formula  space group  system  theory  enthalpy of solution of Cu [eV]  solution energy of Cu at the solubility limit [eV]  V(cell with one Cu solute) − V(pristine cell) [Å3]  change in heat of solution ΔH_sol on going from the elemental reference to saturation [eV]
V4C3N  Pm-3m  dilute Cu solute  r2SCAN meta-GGA  2.54  2.54  8.5  0.00
Os3Ir  P63/mmc, #194  dilute limit of Cu doping  r2SCAN meta-GGA  0.88  0.88  -1.4  0.00